| crystal | system | theory | remark | Ge 3d5/2 core ionization energy (relative to the vacuum level of the surface with no adsorbate, calibrated using one experimental peak) [eV] | Ge 3d5/2 CLS relative to the substrate component [eV] |
|---|---|---|---|---|---|
| bare Ge(100), with buckled dimers (p(2×2)) | surface Ge atom (bonded to 3 Ge, and to Si of the adsorbate; 0.4 Å below the adsorbate-free surface's top heavy atom) beside intact adsorbed Si2Cl6, coverage 0.78 per nm² | HSE06 ΔSCF on r2SCAN+rVV10 geometries | its lab check passed, but had no case like this; a 3p hole stands in for the 3d one; at best metastable, as a reacted form is lower | 33.88 | 0.06 |